DFT-r2SCAN predicts that trigonal Cs1 K1 O3 Te1 (No. 164) has a formation energy per atom of -1.6 eV per atom.
DFT-PBE predicts that tetragonal Ir2 Si2 Sr1 (No. 139) has a formation energy per atom of -0.9 eV per atom.
DFT-r2SCAN gives hexagonal K1 O2 Rh1 (No. 194) a formation energy per atom of -1.3 eV per atom.
r2SCAN+rVV10 gives HIO (Pnma) a formation energy per atom of -0.5 eV per atom.
DFT-r2SCAN predicts that triclinic As4 H7 O18 Ta1 Ti1 (No. 1) has a formation energy per atom of -1.6 eV per atom.
DFT-r2SCAN gives CsCl-type tin antimonide (No. 221) a formation energy per atom of 0.3 eV per atom.
DFT-r2SCAN gives cubic Al1 Li2 Pt1 (No. 216) a formation energy per atom of -0.7 eV per atom.
DFT-PBEsol gives tetragonal Ca1 H1 Sn1 (No. 129) a formation energy per atom of -0.6 eV per atom.
DFT-PBE gives orthorhombic Hf1 Ni1 Sb1 (No. 62) a formation energy per atom of -0.5 eV per atom.
HSE06+D3 predicts that orthorhombic F6 H2 Si1 Zn2 (No. 64) has a formation energy per atom of -2.1 eV per atom.
r2SCAN+rVV10 gives tetragonal As1 Hg1 Pt5 (No. 123) a formation energy per atom of -0.1 eV per atom.
DFT-PBE predicts that La2YbRh2 (Cmmm) has a formation energy per atom of -0.6 eV per atom.